Simulation summary

r²SCAN+rVV10 predicts that AsN (space group Pca21) has a mass density of 4.66 g/cm^3, an E_hull (compound itself excluded from the hull) of 280 meV atom⁻¹ and a cohesive energy per atom of 3.67 eV per atom.

r²SCANh predicts that double perovskite Ba2ZnWO6 has a magnetization M of 0.00 μB per atom.

r²SCAN gives LiCuHgCl4 (space group I-4) a theoretical energy gap of 0.87 eV.

In experiments on HfO2 (amorphous), the band gap is 5.7 eV (electron energy loss spectroscopy). PBEsol gives HfO2 (space group C2/m) a theoretical energy gap of 4.61 eV.